{"compound": "La3MgPt2AuIn2", "space_group": "Amm2", "method": "r2SCAN", "Au 5d electron count per atom (filled states)": 9.6, "barycentre of the filled part of the Au 5d band referenced to the Fermi energy [eV]": -5.07, "In 5s electron count per atom (filled states)": 1.2, "barycentre of the filled part of the In 5s band referenced to the Fermi energy [eV]": -5.53, "In 5p electron count per atom (filled states)": 2.2, "barycentre of the filled part of the In 5p band referenced to the Fermi energy [eV]": -2.34}
{"compound": "C17H16N2O", "space_group": "P1", "method": "r²SCAN+rVV10", "C 2p electron count per atom (filled states)": 2.8, "barycentre of the filled part of the C 2p band referenced to the valence band edge Ev [eV]": -4.44, "H 1s electron count per atom (filled states)": 0.7, "barycentre of the filled part of the H 1s band referenced to the valence band edge Ev [eV]": -5.43, "O 2p electron count per atom (filled states)": 4.8, "barycentre of the filled part of the O 2p band referenced to the valence band edge Ev [eV]": -3.44}